DFT results

MACE-MPA-0 (machine-learned potential) predicts that a neutral lithium interstitial defect in Ca<sub>3</sub>CuRhO<sub>6</sub> (C2/c, monoclinic) (44-atom cell, from the pure elements) has a defect formation energy of -1.3 eV.

MS-B86bl gives neutral scandium on the tellurium site (site 2 of 3) in Sc<sub>4</sub>SiTe<sub>3</sub> (P2/c, monoclinic) (32-atom cell, from the pure elements) (remark: doubtful: it includes the strain energy of another functional's geometry) a defect formation energy of 4.5 eV.

DFT (PBEsol) predicts that a neutral yttrium vacancy (5-fold site) in Y<sub>8</sub>NSe<sub>3</sub>S<sub>3</sub> (R-3m, rhombohedral) (30-atom cell, from the pure elements) has a defect formation energy of 2.0 eV.

r2SCAN+SOC predicts that neutral osmium on the yttrium site in YOs<sub>3</sub>B<sub>2</sub> (P6/mmm, hexagonal) (36-atom cell, from the pure elements) (remark: doubtful: it includes the strain energy of another functional's geometry) has a defect formation energy of 3.6 eV.